DFT results

Pt5GaP in P4/mmm / vdW-DF3-opt1 / average volume per atom: 15.1 Å3/atom
CdHgSb2As2 in Pm / r²SCAN / average volume per atom: 27.1 Å3/atom
ordered In0.5Ga0.5S in P3m1 / rVV10 / average volume per atom: 24.7 Å3/atom
SrCdO2 in P3121 / optB86b-vdW / average volume per atom: 18.1 Å3/atom